A nearest-neighbor Ca_Ga–Mg_Ga pair in wurtzite gallium nitride (charge 0, spin 1, about C1 symmetry, nucleus: Ga with 4 N at 1.92 to 1.95 Å, 1.93 Å from the atom with the most spin) was studied in HSE06 (remark: the isotropic part lacks core polarization), where its smallest-magnitude principal value of the ⁶⁹Ga hyperfine tensor equals -50.0 MHz, its gallium-69 hyperfine parameter along the principal axis of second-strongest coupling equals -51.4 MHz and its ⁶⁹Ga principal hyperfine coupling constant (largest in magnitude) equals -52.2 MHz.
Within DLPNO-CCSD(T)/CBS//B3LYP-D4 plus ωB97M-V/SMD solvation, the aqueous cleavage of the Si-Br bond of SiH3-Br by HF (3 further explicit waters, etchant at 1 mol/L, associative path) (remark: this method missed its lab check; no saddle was found, so a constrained structure stands in for it) is found to have a Gibbs free energy change ΔG on going from the separated reactants to the second TS (Si–Br scission) at 25 °C of 2.0 kJ mol⁻¹.
Within r²SCAN-D4/SMD//B3LYP-D4, the breaking of the In-As bond in a cluster model of InAs, In(OH)2(H2O)-AsH2, on reaction with HF in the aqueous phase (4 additional explicit water molecules, 1 M etchant, pathway in which the metal first binds the incoming group) (remark: this method missed its lab check; the change with temperature is unreliable; the metal has fewer neighbors than in many solids, so may react far more easily than its film; the metal may hold too few waters; ωB97M-V's barriers on metals are below measured ones) is found to have a log₁₀(k_TST/s⁻¹) per bond (80 °C, [etchant] = 1 M) of -0.2.
the aqueous-phase hydrolysis of the In-As linkage by water in the In(OH)2(H2O)-AsH2 cluster representing InAs (hydrolysis route, +1 explicit H2O, neat water) was studied in r²SCAN-D4/SMD//B3LYP-D4 (remark: this method missed its lab check; the change with temperature is unreliable; the metal has fewer neighbors than in many solids, so may react far more easily than its film; the metal may hold too few waters; ωB97M-V's barriers on metals are below measured ones), where its log10 k (Eyring, per bond, k in s⁻¹, 80 °C, pure water) equals -1.0 and its log10 k (Eyring, per bond, k in s⁻¹, 160 °C, pure water) equals 0.4.
Within DD-PBE0 on HSE06 geometries, a nearest-neighbor W_Hf–V_Zr pair in ordered Hf0.5Zr0.5O2 (space group Pc, monoclinic) (polar orthorhombic phase, Hf and Zr in alternate (001) planes, charge -1, spin 1/2, about C1 symmetry, nucleus: Zr with 7 O at 2.04 to 2.31 Å, 3.22 Å from the atom with the most spin) (remark: this charge is never the stable one; the isotropic part lacks core polarization) is found to have an axial hyperfine parameter b of ⁹¹Zr (defined by A∥ = a + 2b) of -0.15 MHz.
An O atom (bonded to 4 Zn; 2.39 Å from the defect) at interstitial H (charge -1; as H on metal; nearest metals Zn at 1.7 Å, Zn at 1.8 Å, Zn at 2.2 Å, Zn at 2.7 Å and Zn at 2.7 Å) in amorphous oxide of In and Zn in the atomic ratio 1:5 was studied in LAK on r²SCAN geometries (remark: such values missed their lab check; a learned potential made the glass; usually not the lowest form at this charge), where its ¹⁷O quadrupolar coupling constant C_Q equals -1.50 MHz.
the gas-phase ion-pair formation e⁻ + CoCp(py) → CoCp⁻ + pyridine⁺ + e⁻ (py: pyridine) was studied in B2GP-PLYP-D3(BJ)//ωB97X-D3(BJ) (remark: not checked against measurements; a structure keeps a stray imaginary mode), where its 0 K thermochemical limit for the reaction equals 9.94 eV.
Ge in solid solution in ZrB2 (zirconium diboride) (space group P6/mmm, hexagonal) (chemical potentials bounded by the elemental phases or spontaneous vacancy formation, competing compounds not considered) was studied in RPBE on r²SCAN geometries (remark: not checked against measurements; may not be converged with the cell's size; this route is in doubt), where its activation energy for interstitial diffusion at equilibrium under Zr-rich conditions, referenced to the most stable site equals 11.28 eV and its activation energy for interstitial diffusion at equilibrium under B-rich conditions, referenced to the most stable site equals 10.06 eV.
a shorted capacitor of tetragonal (P4mm) PbTiO3 (001) between Au(001) electrodes (17 cation planes thick, ending in PbO, fcc Au strained to fit the film, abrupt single-domain model, planes counted from the interface that the polarization points away from) was studied in r²SCAN+rVV10 (remark: not checked against measurements; the electrode is strained by up to 5.7%), where its avg. cation Bader charge, cation plane no. 7 equals 1.43 e, its avg. cation Bader charge, cation plane no. 8 equals 2.31 e, its avg. cation Bader charge, cation plane no. 9 equals 1.43 e, its avg. cation Bader charge, cation plane no. 10 equals 2.32 e, its avg. cation Bader charge, cation plane no. 11 equals 1.43 e and its avg. cation Bader charge, cation plane no. 12 equals 2.32 e.
An O atom (bonded to 1 Ga and 3 Zn; to 3 Zn without the defect; 3.10 Å from the defect) at an O vacancy holding two H (charge +2; as one H on metal and a hydroxyl; the missing O was bonded to 2 Ga and 1 Zn; nearest metals Zn at 1.7 Å, Ga at 1.8 Å, Ga at 3.0 Å, Ga at 3.1 Å and Ga at 3.6 Å) in amorphous Ga-Zn oxide (Ga:Zn = 1:1) was studied in LAK on r²SCAN geometries (remark: such values missed their lab check; a learned potential made the glass; includes a lasting rearrangement of the glass), where its ¹⁷O quadrupolar coupling constant C_Q equals -2.39 MHz.
Within r²SCAN+rVV10, the reaction O-Ti(C5H5)(NMe2)2* + H2O → O-Ti(C5H5)(NMe2)(OH)* + HNMe2 (co-reactant's ligand exchange; following O-H* + TiCp(NMe2)3 → O-Ti(C5H5)(NMe2)2* + HNMe2; the grafted Ti is bonded to one O of the surface) on hydroxylated α-cristobalite SiO2(101) (single silanols, 4.9 OH/nm²) (slab area 1.63 nm² per cell) is found to have a lower bound on the magnitude of the unstable-mode frequency at the transition state of 332 1/cm.
interstitial hydrogen in amorphous indium hafnium oxide (In:Hf = 5:1) (charge +1, hydroxyl O bonded to In at 2.22 and 2.40 Å and Hf at 2.43 Å, next O at 1.82 Å from H) was studied in r2SCAN (remark: a learned potential made the glass; this method's wavenumbers just missed their lab check), where its harmonic O–H stretch wavenumber equals 3364 1/cm, its d(O–H) equals 0.985 Å and its net atomic charge of H from Bader analysis equals 0.60 e.
Within HSE06 on r²SCAN geometries, an O atom (neighbours Ga at 1.80 Å (which has 4 O), Zn at 1.92 Å (4 O), Zn at 1.94 Å (2 O); 3.05 Å from the defect) at an O vacancy holding one H (charge -1; as H on metal; the missing O was bonded to 1 Ga and 3 Zn; nearest metals Zn at 1.5 Å, Ga at 1.7 Å, Zn at 2.0 Å, Zn at 2.3 Å and Ga at 3.5 Å) in amorphous multicomponent oxide with In, Ga and Zn cations in a mole ratio of 1:3:6 (remark: such values missed their lab check; a learned potential made the glass; metals trap two of the electrons, and in HSE06 such forms are almost never as stable as charge +1) is found to have a ¹⁷O quadrupolar coupling constant C_Q of 4.68 MHz and a η (EFG) of 0.61.
Within HSE06, Ta_Al in alpha-alumina (total magnetic moment 1 μB for q = -3 and 0 μB for q = -4, metastable configuration at q = -4) (remark: one charge is never the lowest (negative U)) is found to have a (3-/4-) level relative to the valence band maximum of 8.11 eV and a (3-/4-) level's depth below the conduction band minimum of 0.01 eV.
An O atom (bonded to 2 In and 2 Zn; 2.52 Å from the defect) at an O vacancy with one H 2.4 Å away (charge -1; as H on metal; the missing O was bonded to 2 In and 2 Zn; the metals nearest to the vacant site are In at 1.8 Å, Zn at 2.2 Å, In at 2.4 Å, Zn at 2.4 Å and Zn at 3.5 Å) in amorphous oxide of In and Zn in the atomic ratio 1:2 was studied in r2SCAN (remark: not checked against measurements; a learned potential made the glass; it may ionize in a larger cell; metals trap two of the electrons, and in HSE06 such forms are almost never as stable as charge +1; without the cell's charged background, about 0.2 eV higher per unit of positive charge; with the core hole its sign may differ), where its initial-state contribution to the O 1s binding energy shift from the average over O atoms in the defect-free film equals 0.15 eV and its ΔEB(O 1s, initial state) with respect to the same site in the defect-free cell equals 0.26 eV.
Within rev-vdW-DF2, the reaction ZrBr4* + Si* → ZrBr3* + SiBr* on Si-terminated ZrSi2(021) (axes c < a < b) (remark: this method missed its lab check; the saddle has no imaginary mode on a rigid slab) is found to have an E_act vs. separately adsorbed reactants of 0.31 eV.